Computed values

free-standing Hf0.5Zr0.5O2 slab (parent phase: polar orthorhombic Pca21, orientation: (111), cation layers: 10), polar axis: c, ordering: alternate Hf and Zr planes, adsorbates: none | r²SCAN+rVV10 (remark: this method missed its lab check) | interlayer relaxation between cation layers 7 and 8 relative to the bulk (numbered from the positive polar surface) 0.6 % | interlayer relaxation between cation layers 8 and 9 relative to the bulk (numbered from the positive polar surface) 0.4 % | interlayer relaxation between cation layers 9 and 10 relative to the bulk (numbered from the positive polar surface) 0.1 %